First-principles data

We ran r2SCAN+rVV10//rev-vdW-DF2 on *MoOCl₃ → *MoCl₃ + *O on Mo(110) predosed with oxygen to 10.7 atoms nm⁻² (1.12 nm² surface supercell) (remark: the same calculation in rev-vdW-DF2 missed its lab check on clean surfaces' barriers; the layer has a lower arrangement that the search missed; the barrier may be far too high, as the path may not begin at the reactant's lowest pose; the layer rearranges into a higher form than its reference, and a lower one may exist; only an estimate, as no saddle converged) and found that its Ea,app (from the gas-phase reactant) is -1.73 eV and its ΔETS relative to the clean surface (gas-phase reference for both) is 3.46 eV.
When the wet chemical oxidation of the In-P bond in InP (cluster model In(OH)₂(H₂O)-PH₂) by aqueous Br₂ (stepwise oxidation mechanism, 3 additional explicit waters, etchant concentration 1 mol/L) is calculated with LC-ωPBE-D3(BJ)/SMD//B3LYP-D4 (remark: this method missed its lab check; the change with temperature is unreliable; rough, as its top isn't a saddle; the metal has fewer neighbors than in many solids, so may react far more easily than its film; the metal may hold too few waters; ωB97M-V's barriers on metals are below measured ones), the decadic logarithm of the Eyring–Polanyi rate per bond in s⁻¹ at 80 °C with etchant at 1 mol dm⁻³ is 9.9.
When the second transition state in the aqueous cleavage of the Ge-O bond of Ge(OH)F2-OSiH3 (a cluster model of SiGe's oxide) by OH⁻ (3 further explicit waters, etchant at 1 mol/L, associative path; at this point: 2 H transfers) is calculated with ωB97M-V/SMD//B3LYP-D4, the Wiberg bond index (WBI) for the Ge-O bond to the departing group is 0.70, the intrinsic atomic orbital partial charge on the central germanium atom is 1.79 e and the q_IAO(leaving O) is -0.99 e.
When cobalt at the hafnium position in zircon-type hafnium silicate (charge -2, spin 3/2, about Cs symmetry, nucleus: O with 1 Si at 1.61 Å, 1 Co at 2.15 Å and 1 Hf at 2.16 Å, 2.15 Å from the atom with the most spin, mean of 2 alike) is calculated with PBEsol on HSE06 geometries (remark: the sign means little, as η is near 1), the ¹⁷O nuclear quadrupole coupling e²Qq/h is 2.74 MHz.
We ran HSE06 on Cd on Si's site in α-quartz SiO2 in P3221 (charge -1, spin 1/2, about C1 symmetry, nucleus: Cd with 4 O at 2.03 to 2.40 Å, part of the defect, 2.4 Å from the atom with the most spin) (remark: the isotropic part lacks core polarization) and found that its smallest-magnitude principal value of the ¹¹¹Cd hyperfine tensor is 20.8 MHz, its ¹¹¹Cd principal hyperfine coupling of intermediate magnitude is 22.2 MHz and its largest-magnitude eigenvalue of the ¹¹¹Cd hyperfine tensor A is 25.3 MHz.
We ran r2SCAN ΔSCF on r2SCAN+rVV10 geometries on an F atom (bonded to Si of the surface) of reacted XeF2 (split into Xe (with no bond to the surface), CH3F (with CH3 from the slab, with no bond to the surface) and F (on Si)) on CH₃-terminated Si(111) (one CH₃ per surface Si atom) (coverage = 0.87/nm2) (remark: not checked against measurements; other products may be lower) and found that its ΔBE(F 1s) vs. F bonded to Xe in XeF₂(g) is -1.86 eV, its F 1s BE shift, initial-state part (reference: F bonded to Xe in gas-phase XeF₂) is -0.46 eV and its F 1s BE shift due to final-state effects, referenced to F bound to Xe in XeF₂ vapor is -1.40 eV.
We ran HISS on H interstitial in amorphous Sn-Zn-O (Sn:Zn = 1:1) (independent structural model 6 with 155 atoms) (remark: a learned potential made the glass; the activation energy is too high, to judge by measurements on In-Ga-Zn oxides) and found that its Em (long-range, from the deepest site), q = +1 is 1.29 eV.
We ran r2SCAN-D4/SMD//B3LYP-D4 with no outer waters on the aqueous equilibrium [Zn(H2O)6]²⁺ + C6H12NO4⁻ ⇌ [Zn(C6H12NO4)(H2O)2]⁺ + 4 H2O (ligand, in any protonation state: bicinate) (remark: the same calculation in ωB97M-V/SMD missed its lab check; the method's mean absolute error on like measurements is 10.1 log units) and found that its log10 of the association constant at 25 °C is 15.7.
We ran ωB97M-V/SMD//B3LYP-D4 on the fourth transition state in the aqueous cleavage of the Si-O bond of SiF3-OSiH3 (a cluster model of SiO2) by H3PO4 (1 further explicit water, etchant at 1 mol/L, associative path; at this point: H transfer) and found that its Wiberg bond index (WBI) for the Si-O bond to the departing group is 0.36, its intrinsic atomic orbital partial charge on the central silicon atom is 1.97 e and its q_IAO(leaving O) is -0.81 e.
We ran r2SCAN with HSE06 band edges on tungsten at the lead position in orthorhombic lead zirconate (4h site, 8 O neighbours, average bond length 2.73 Å, reservoirs at the elemental standard states) (remark: not checked against measurements) and found that its formation energy (EF = Eg/2) is -0.27 eV and its defect charge state q (EF at midgap) is 4 e.
When Zr on Hf's site next to interstitial O in HfO2 in Pca21 (charge +1, spin 1/2, about C1 symmetry, nucleus: Zr with 8 O at 2.05 to 2.30 Å, part of the defect, 2.2 Å from the atom with the most spin) is calculated with HSE06 (remark: this charge is never the stable one; the electron may be partly the host's own), the quadrupolar coupling constant of ⁹¹Zr is 36.8 MHz, the EFG asymmetry (Vxx − Vyy)/Vzz is 0.51, the local spin population from Voronoi analysis is -0.009 electrons, the l = 0 projected spin population in the atom's PAW sphere is -0.001 electrons, the PAW-sphere p spin population of the atom is -0.001 electrons and the d-projected spin magnetization within the atom's PAW sphere is -0.006 electrons.
We ran HSE06 on r2SCAN geometries on an O atom (bonded to 1 In and 3 Zn; 3.12 Å from the defect) at an O vacancy holding two H (charge 0; as two H on metals; the missing O was bonded to 2 In and 2 Zn; nearest metals In at 2.0 Å, Zn at 2.0 Å, Zn at 2.2 Å, In at 2.7 Å and Ga at 3.3 Å) in amorphous InGaZnO4 (cooled at 3 K/ps) (remark: such values missed their lab check; a learned potential made the glass; the sign means little, as η is near 1) and found that its ¹⁷O NMR quadrupolar coupling parameter C_Q is -2.68 MHz.